Computed values

## UVO5 [Pbcm], at 600 K
r2SCAN+U results
lattice thermal conductivity (a): 4.7 W/(m K)
lattice thermal conductivity (b): 1.9 W/(m K)
lattice thermal conductivity (c): 3.6 W/(m K)

## LiTiO(PO4) (lithium titanyl phosphate) [No. 62], 300 K
DFT (r2SCAN) results
frequency below which heat is carried in 100 nm grains (50%): 97 cm-1
frequency below which heat is carried in 100 nm grains (90%): 482 cm-1